{"formula": "Cs2PtF6", "sg": "P-3m1", "case": "Sr substituting for Cs, 25% Sr", "xc": "DFT-r2SCAN", "lattice constant a [Å]": 6.287, "lattice constant c [Å]": 4.853, "mean distance from the doped site to its 12 nearest neighbours [Å]": 2.968, "change in volume per atom [%]": -4.372}
{"formula": "Ca3Ni2Sn4", "sg": "C2/m", "case": "(010) surface, 6.8 Å film", "xc": "BEEF-vdW", "remark": "doubtful: it includes the strain energy of another functional's geometry", "surface energy [J/m2]": 0.81}
{"formula": "orthorhombic Cs2PbBrI3(100)", "sg": "Immm", "case": "8.8-Å-thick slab", "xc": "DFT-HSE06", "ionization energy [eV]": 5.50}
{"formula": "Cs3RbAu4O4", "sg": "Imm2", "xc": "DFT-PBEsol", "bulk modulus [GPa]": 27}
{"formula": "monoclinic Mg6CdZnO8", "sg": "C2/m", "case": "neutral F interstitial, supercell of 32 atoms", "xc": "HISS", "computed widest gap near the Fermi level [eV]": 4.618, "computed gap between filled and empty levels [eV]": 4.618, "net spin moment of the cell [μB]": 1, "largest spin moment on one atom [μB]": 0.558}
{"formula": "monoclinic SnSSe", "sg": "C2/c", "xc": "PET-OMAD-S (machine-learned potential)", "remark": "doubtful: it includes the strain energy of another functional's geometry", "formation energy [eV/atom]": -0.39}
{"formula": "monoclinic Zr5Ru6Al", "sg": "C2/m", "case": "substitutional Hf on the Zr site (site 3 of 3), 1 in every 10 substituted", "xc": "DFT-r2SCAN", "substitution energy [eV]": -0.29}
{"formula": "trigonal Li2SrSe2(11-20)", "sg": "P-3m1", "case": "10.7-Å-thick slab", "xc": "DFT (LDA)", "electron affinity [eV]": 2.51}
{"formula": "monoclinic Pd2Cu2Sn(100)", "sg": "C2/m", "case": "12.6-Å-thick slab", "xc": "DFT-PBEsol", "density of states within about 0.2 eV of the Fermi level [states/eV per atom]": 0.400}
{"formula": "tetragonal Ni3Ge(100)", "sg": "I4/mmm", "case": "5.4-Å-thick slab", "xc": "DFT-PBEsol", "surface energy [J/m2]": 2.14}
{"formula": "orthorhombic Ta5WMo6", "sg": "Immm", "xc": "HISS", "density of states within about 0.4 eV of the Fermi level [states/eV per atom]": 0.541}
{"formula": "cubic HfNiGe(110)", "sg": "F-43m", "case": "6.1-Å-thick slab", "xc": "DFT-r2SCAN", "mean distance to the nearest neighbour [Å]": 2.446, "distance between the film's outermost nuclei [Å]": 4.127, "shortest distance between two atoms [Å]": 2.424}